Simulation summary

[r2SCAN] GaN in the flat-layer P6_3/mmc-type hexagonal structure (planarity imposed), with Ca on 25% and Ta on 12.5% of cation sites, stress-free, one quasi-random Ga30Ca12Ta6N48 cell (remark: not checked against measurements): ΔE vs. wurtzite (B4) = 230.0 meV per formula unit
[r2SCAN+rVV10] GaN in the flat-layer P6_3/mmc-type hexagonal structure (planarity imposed), 8.33% of cation sites occupied by Nd, stress-free, one quasi-random Ga44Nd4N48 cell (remark: not checked against measurements): ΔE vs. wurtzite (B4) = 431.5 meV per formula unit
[r2SCAN+rVV10] zinc blende AlN doped with 16.7% Lu on the cation sites, stress-free, one quasi-random Al40Lu8N48 cell (remark: not checked against measurements): ΔE vs. wurtzite (B4) = 76.4 meV per formula unit
[HSE06 on r2SCAN+rVV10 geometries] (Ca, Ta)-codoped AlN in the rocksalt structure (33.3% and 16.7% of cation sites, respectively), stress-free, one quasi-random Al24Ca16Ta8N48 cell (remark: the same calculation in r2SCAN+rVV10 missed its lab check): ΔE vs. wurtzite (B4) = 71.6 meV per formula unit
[r2SCAN] (Mg, Ta)-codoped AlN in the rocksalt structure (4.17% and 2.08% of cation sites, respectively), stress-free, one quasi-random Al45Mg2TaN48 cell (remark: the same calculation in r2SCAN+rVV10 missed its lab check): ΔE vs. wurtzite (B4) = 307.6 meV per formula unit
[PBEsol] cation-anion co-doped bulk AlN in the graphite-like hexagonal phase (sheets held planar, Hf replacing 4.17% of cations and C replacing 4.17% of anions), stress-free, one quasi-random Al46Hf2C2N46 cell (remark: not checked against measurements): ΔE vs. wurtzite (B4) = 164.9 meV per formula unit
[r2SCAN+rVV10] zinc blende AlN doped with 8.33% B on the cation sites, stress-free, one quasi-random Al44B4N48 cell (remark: not checked against measurements): ΔE vs. wurtzite (B4) = 44.1 meV per formula unit
[LDA] zinc blende AlN with Mg on 25% of the cation sites and Zr on 25% of the cation sites, stress-free, one quasi-random Al24Mg12Zr12N48 cell (remark: not checked against measurements): ΔE vs. wurtzite (B4) = 101.7 meV per formula unit
[LDA] indium-doped rocksalt ZnO, dopant site fraction 4.17%, compensating cation-vacancy site fraction 2.08%, stress-free, one quasi-random Zn45In2O48 cell (remark: the same calculation in r2SCAN+rVV10 missed its lab check): ΔE vs. wurtzite (B4) = 170.8 meV per formula unit
[r2SCAN] zinc blende ZnO doped with 41.7% Cd on the cation sites, stress-free, one quasi-random Zn28Cd20O48 cell (remark: not checked against measurements): ΔE vs. wurtzite (B4) = 13.6 meV per formula unit
[PBEsol] AlN in the flat-layer P6_3/mmc-type hexagonal structure (planarity imposed), with Zn on 16.7% and Ti on 16.7% of cation sites, stress-free, one quasi-random Al32Zn8Ti8N48 cell (remark: not checked against measurements): ΔE vs. wurtzite (B4) = 120.6 meV per formula unit
[LDA] (Li, Ga)-codoped ZnO in the rocksalt structure (4.17% and 4.17% of cation sites, respectively), stress-free, one quasi-random Zn44Li2Ga2O48 cell (remark: the same calculation in r2SCAN+rVV10 missed its lab check): ΔE vs. wurtzite (B4) = 189.8 meV per formula unit
[LDA] (Ca, Ta)-codoped AlN in the rocksalt structure (8.33% and 4.17% of cation sites, respectively), stress-free, one quasi-random Al42Ca4Ta2N48 cell (remark: the same calculation in r2SCAN+rVV10 missed its lab check): ΔE vs. wurtzite (B4) = 205.5 meV per formula unit
[HSE06 on r2SCAN+rVV10 geometries] ZB GaN containing 25% zinc and 25% zirconium (cation basis), stress-free, one quasi-random Ga24Zn12Zr12N48 cell (remark: not checked against measurements): ΔE vs. wurtzite (B4) = 45.9 meV per formula unit
[PBEsol] rock salt Al0.67Sc0.33N with Zn on 12.5% of the cation sites and compensating vacancies on 4.17% of the N sites, stress-free, one quasi-random Al26Sc16Zn6N46 cell (remark: the same calculation in r2SCAN+rVV10 missed its lab check): ΔE vs. wurtzite (B4) = 17.5 meV per formula unit
[HSE06 on r2SCAN+rVV10 geometries] Cr-doped rocksalt AlN with 25% of the cation sites substituted, stress-free, one quasi-random Al36Cr12N48 cell (remark: the same calculation in r2SCAN+rVV10 missed its lab check; a structure has almost no gap, so the k-mesh may be too coarse; an electronic state is unsure): ΔE vs. wurtzite (B4) = -110.6 meV per formula unit